* Ba2BiV2O7(PO4) (P21/c), neutral O vacancy: DFT-r2SCAN net moment change per monovacancy (ΔM_vac) 0.00 μ_B
* ScAlGe3O9 (P-1), neutral O vacancy: DFT-r2SCAN net moment change per monovacancy (ΔM_vac) 0.00 μ_B
* triclinic Mg19AgGe20N40 (P1, no. 1), V_N^0 center: DFT-r2SCAN net moment change per monovacancy (ΔM_vac) -1 μ_B
* tetragonal Zn3Ag3Sc4 (P4/mmm, no. 123), V_Zn^0 center: DFT-r2SCAN net moment change per monovacancy (ΔM_vac) 0.00 μ_B
* monoclinic Sn3Al2Cu3Ir2TaHf4 (C2, no. 5), V_Cu^0 center: DFT-r2SCAN net moment change per monovacancy (ΔM_vac) 1 μ_B
* hexagonal CuRa4AsS3 (P63/mmc, no. 194), V_S^0 center: DFT-r2SCAN net moment change per monovacancy (ΔM_vac) 0.00 μ_B
* triclinic Mo6MgCaS8 (P1, no. 1), V_S^0 center: DFT-r2SCAN net moment change per monovacancy (ΔM_vac) 0.00 μ_B
* cubic Rh17Gd7 (P-43m, no. 215), V_Rh^0 center: DFT-r2SCAN net moment change per monovacancy (ΔM_vac) 0.81 μ_B